Crystal, Symmetry, Case, Functional, Result
antimonselite (Sb2Se3), -, "iodine incorporated on the selenium sublattice (I_Se) (3-fold site), substituted fraction x = 1/24", rev-vdW-DF2, energy of substitution 0.15 eV
Rb2RuCl4Br2, "I4/mmm, tetragonal", -, GGA-PBEsol, density of states N(E) averaged over approximately EF ± 0.2 eV 0.632 states/eV per atom; spin polarisation of the electronic states near the Fermi level -99.82 %; G_Hill 6.94 GPa; Hill-averaged Young's modulus 17.88 GPa; elastic stiffness coefficient c11 24.80 GPa; elastic stiffness coefficient c12 7.14 GPa